First-principles data

BaSrICl3 (space group R3m) by HSE → transverse speed of sound in a polycrystal 1.609 km/s, elastic Debye temperature 162.5 K
In2GaAl2P5 (space group I-4m2) by GGA-PBEsol → transverse speed of sound in a polycrystal 3.260 km/s, elastic Debye temperature 384.5 K
V8NiPd2Pt (space group C2/m) by PET-OMat-S (machine-learned potential) → transverse speed of sound in a polycrystal 2.614 km/s, elastic Debye temperature 366.7 K
K2LaYTe4 (space group P2/m) by GGA-PBEsol → transverse speed of sound in a polycrystal 1.883 km/s, elastic Debye temperature 188.6 K
BeGePAs (space group I212121) by GGA-PBEsol → transverse speed of sound in a polycrystal 3.732 km/s, elastic Debye temperature 465.1 K
LuTaO4 (space group Cmc2_1) by GGA-PBEsol → transverse speed of sound in a polycrystal 2.720 km/s, elastic Debye temperature 382.1 K
BaZrCo2 (space group P4/mmm) by HSE → transverse speed of sound in a polycrystal 2.200 km/s, elastic Debye temperature 258.2 K
Sb4O7 (space group P-1) by GGA-PBEsol → transverse speed of sound in a polycrystal 2.486 km/s, elastic Debye temperature 334.6 K
NbPt2 (space group Immm) by GGA-PBEsol → transverse speed of sound in a polycrystal 2.685 km/s, elastic Debye temperature 358.2 K
CdMg2Se2Te (space group Cmc2_1) by GGA-PBEsol → transverse speed of sound in a polycrystal 1.784 km/s, elastic Debye temperature 195.1 K
Li3NbV2Co3Al3 (space group Imm2) by GGA-PBEsol → transverse speed of sound in a polycrystal 4.222 km/s, elastic Debye temperature 608.0 K
CuNO3 (space group R-3c) by GGA-PBEsol → transverse speed of sound in a polycrystal 2.119 km/s, elastic Debye temperature 333.6 K
Mg2GaSi (space group Amm2) by GGA-PBEsol → transverse speed of sound in a polycrystal 3.027 km/s, elastic Debye temperature 376.4 K
GaAl3P3As (space group Pm) by r²SCAN → transverse speed of sound in a polycrystal 4.034 km/s, elastic Debye temperature 483.4 K
RuRh (space group P4/mmm) by PET-OMAD-S (machine-learned potential) → transverse speed of sound in a polycrystal 3.986 km/s, elastic Debye temperature 553.1 K
FeCo4Zn3 (space group P4/mmm) by GGA-PBEsol → transverse speed of sound in a polycrystal 3.033 km/s, elastic Debye temperature 450.9 K
Rb2LuGaBrCl5 (space group P1) by HSE → transverse speed of sound in a polycrystal 1.243 km/s, elastic Debye temperature 129.6 K
TaCu2 (space group Fmmm) by GGA-PBEsol (remark: doubtful: it relaxed to a cell whose proportions differ from the given one's by over 8%) → transverse speed of sound in a polycrystal 2.024 km/s, elastic Debye temperature 285.5 K
InAl6Sb7 (space group R3m) by GGA-PBEsol → transverse speed of sound in a polycrystal 2.483 km/s, elastic Debye temperature 265.2 K
CoRhF6 (space group R-3) by GGA-PBEsol → transverse speed of sound in a polycrystal 2.706 km/s, elastic Debye temperature 388.1 K
Al2PSbO8 (space group Cmmm) by GGA-PBEsol → transverse speed of sound in a polycrystal 5.415 km/s, elastic Debye temperature 854.7 K
Mg4Ga2AsPN8 (space group Pm) by PET-MAD-S 1.6 (machine-learned potential) → transverse speed of sound in a polycrystal 4.586 km/s, elastic Debye temperature 674.9 K
CsRbK2Au2Bi2 (space group Pm) by MACE-MPA-0+D3(BJ) (machine-learned potential) → transverse speed of sound in a polycrystal 1.033 km/s, elastic Debye temperature 103.2 K
MoRu (space group Pmmn) by GGA-PBEsol → transverse speed of sound in a polycrystal 3.222 km/s, elastic Debye temperature 441.8 K